{"compound": "MoOCl₄ adsorbate on the silicon-terminated (110) face of Mo₃Si already covered by 8.9 additional silicon atoms per square nanometer", "system": "1.35 nm² cell", "method": "r2SCAN+rVV10//rev-vdW-DF2", "remark": "the same calculation in rev-vdW-DF2 missed its lab check on clean surfaces; an adsorbed state may be short-lived; it may split as it lands", "surface binding energy of the adsorbate, E_b (negative if bound) [eV]": -2.85}
{"compound": "HF attack on a MoO₂(OH)-OMoO₂OH cluster representing MoO₃ with Mo–O bond rupture in aqueous medium", "system": "6 further explicit waters, etchant at 1 mol/L, a path on which the metal first binds the new group", "method": "ωB97M-V/C-PCM//B3LYP-D4", "remark": "this method missed its lab check; the metal has fewer neighbors than in many solids, so may react far more easily than its film; the metal may hold too few waters; ωB97M-V's barriers on metals are below measured ones; forms with a further bridge, which can be much lower, were left out", "maximum Gibbs energy rise from the reactants or any minimum to a later transition state at 25 °C [kJ/mol]": 62.8, "per-bond log10 TST rate (rate in s⁻¹) for 1 M etchant at T = 25 °C": 1.8}
{"compound": "reaction Rh(EtCp)(chd)* → Rh(cyclo[C(CHCH3)CHCHCHCH])(chd)* + H* on Rh(211) precovered with 7.9 O per nm²", "system": "1.78 nm² cell, chd: 1,3-cyclohexadiene", "method": "harmonic transition-state theory on optB88-vdW//rev-vdW-DF2", "remark": "the same calculation in rev-vdW-DF2 missed its lab check on clean surfaces' barriers; the layer rearranges into a higher form than its reference, and a lower one may exist; may be too fast, as any rise to the separated fragments isn't counted", "base-10 logarithm of the reaction probability per incident gas molecule at 300 °C, if not blocked by the layer": -0.6}
{"compound": "rhombohedral TiBaO₃", "system": "substitutional Mg impurity at the Ti site", "method": "HSE", "d_min(Mg–O), q = +1 [Å]": 1.92, "displacement of Mg from the lattice site in charge state +1 [Å]": 0.43, "d_min(Mg–O), q = 0 [Å]": 2.02, "displacement of Mg from the lattice site in charge state 0 [Å]": 0.28, "d_min(Mg–O), q = -2 [Å]": 2.12, "displacement of Mg from the lattice site in charge state -2 [Å]": 0.13}
{"compound": "ZrB₂", "space_group": "P6/mmm, #191", "system": "chromium impurity atoms dissolved, rich limits set by the pure elements or spontaneous vacancies, ignoring other compounds", "method": "PBEsol on r2SCAN geometries", "remark": "the same calculation in r2SCAN missed its lab check; may not be converged with the cell's size; this route is in doubt", "equilibrium activation energy for diffusion by the Zr vacancy mechanism, relative to its most stable site (Zr-rich limit) [eV]": 10.73, "equilibrium activation energy for diffusion by the Zr vacancy mechanism, relative to its most stable site (B-rich limit) [eV]": 7.49}
{"compound": "bixbyite In2O3", "space_group": "Ia-3", "system": "Ag on In's site, on the In site with 6 O neighbours at a mean 2.18 Å, net spin 1 μB at charge +1 and 0 μB at charge 0, in a metastable form at charge 0", "method": "HSE", "remark": "a lower electronic state was found; such values missed their lab check", "PL FWHM (0 K, electron capture, initial charge +1) [eV]": 0.48}
{"compound": "isolated Nb adatom at the B-type step (triangular microfacet) on Pt(111)", "method": "transition-state theory on r2SCAN+rVV10 with PBEsol's prefactor", "remark": "this method missed its lab check on barriers; the adatom is metastable, as it's lower once it enters or rearranges the surface; the slab's magnetism may be an artefact; the prefactor is assumed, and may be tenfold off", "per-path rate constant for interlayer exchange down the step at 25 °C [s⁻¹]": 1.5e+11}
{"compound": "the reaction CH3CH(CH3)OH* → CH3C(CH3)OH* + H* on Ru(0001) precovered with 5.9 CH3 per nm²", "system": "1.02 nm² cell", "method": "rev-vdW-DF2", "stretched C-H bond length in the TS geometry (bond breaking) [Å]": 1.57, "absolute value of the transition-state imaginary frequency, frozen slab [1/cm]": 955, "Bader charge on the adsorbate in the transition state (net) [e]": -0.16, "ZPE(TS) − ZPE(reactant state) [eV]": -0.18}
{"compound": "amorphous In-Ga-O with In:Ga = 1:2", "system": "O atom (bonded to 2 In and 1 Ga; 3.18 Å from the defect) at an O vacancy holding one H (charge +1; as H on metal; the missing O was bonded to 1 In and 2 Ga; nearest metals Ga at 1.7 Å, In at 2.2 Å, Ga at 2.4 Å, In at 3.2 Å and Ga at 3.6 Å)", "method": "r²SCAN", "remark": "not checked against measurements; a learned potential made the glass; without the cell's charged background, about 0.2 eV higher per unit of positive charge; with the core hole its sign may differ", "O 1s binding energy shift in the initial-state approximation, relative to the O mean in the pristine film [eV]": 0.00, "O 1s BE shift (initial state only, same atom, defective minus pristine) [eV]": 0.10}
{"compound": "Al₂O₃ (amorphous, bare surface)", "system": "Si atom (in ClH2Si; bonded to 2 H and Cl, and to O of the surface) of reacted SiH2Cl2 (split into ClH2Si (on O) and Cl (on Al)), coverage 0.90 per nm²", "method": "r2SCAN+rVV10", "remark": "one small patch, and a learned potential made the glass; other products may be lower", "d_Si-H [Å]": 1.47, "d_Si-Cl [Å]": 2.06, "distance from adsorbate Si to the bonded surface O atom [Å]": 1.66, "height above the topmost non-hydrogen atom of the adsorbate-free surface [Å]": 1.3}
{"compound": "TiC", "space_group": "Fm-3m, #225", "system": "Na diffusion via vacancies, on Ti's site, paired with a vacancy of Ti", "method": "optB86b-vdW on r2SCAN geometries", "remark": "the same calculation in r2SCAN missed its lab check; a lower path may be missing", "Q at fixed vacancy concentration [eV]": 2.47}
{"compound": "Si₀.₅Ge₀.₅(100) with coadsorbed OH (on every dimer Si) and H (on every dimer Ge) in an alternating-side pattern along the row", "system": "etch step (*Ge)2(*GeH)Si(OH) + HBr(g) → (*Ge)(*GeH)SiBr(OH) + *GeH (HBr breaking the Si-Ge back bond), at the Si that starts bonded to O at 1.66, Ge at 2.39, Ge at 2.39 and Ge at 2.46 Å, whose 2.39 Å bond breaks, 1.22 nm² cell", "method": "r2SCAN+rVV10", "remark": "one random arrangement of the alloy", "change in zero-point energy from the adsorbed reactant to the transition state [eV]": -0.01, "change in zero-point energy from the separated reactants to the transition state [eV]": 0.05, "ZPE correction to E_ads (before reaction) [eV]": 0.06, "ZPE(product) − ZPE(separated reactants) [eV]": 0.06}
{"compound": "gaseous V(SiH3)3⁻", "system": "quartet, rearranged, anion of: tris(silyl)vanadium", "method": "ωB97X-D3(BJ)", "zero-point energy correction [eV]": 1.891}
{"compound": "reaction Ti(CH3)2Cp2(g) + 6 SiH2I2(g) → TiSi2(s) + 6 C2H4(g) + 4 SiI2(g) + 4 HI(g)", "method": "rev-vdW-DF2", "remark": "this method missed its lab check, putting depositions too far uphill", "reaction energy from total electronic energies [eV]": 8.25, "thermodynamic driving force as ΔG of reaction at 200 °C, each gas at 1 bar [eV]": 3.13, "thermodynamic driving force as ΔG of reaction at 300 °C, each gas at 1 bar [eV]": 2.07, "thermodynamic driving force as ΔG of reaction at 400 °C, each gas at 1 bar [eV]": 1.01}
{"compound": "reaction NiCl2(g) → NiCl2(s)", "method": "RPBE//rev-vdW-DF2", "remark": "this method missed its lab check, putting depositions too far uphill", "reaction energy from total electronic energies [eV]": -0.91, "thermodynamic driving force as ΔG of reaction at 200 °C, each gas at 1 bar [eV]": 0.09, "thermodynamic driving force as ΔG of reaction at 300 °C, each gas at 1 bar [eV]": 0.29, "thermodynamic driving force as ΔG of reaction at 400 °C, each gas at 1 bar [eV]": 0.48}
{"compound": "zincblende BAs", "system": "substitutional Sc impurity at the B site, net spin 1 μB at charge +1 and 0 μB at charge 0", "method": "HISS", "remark": "it has rearranged away from the named sites", "configuration coordinate displacement ΔQ for the +1/0 transition [amu^½ Å]": 5.44, "maximum ionic displacement between the +1 and 0 charge states [Å]": 0.62}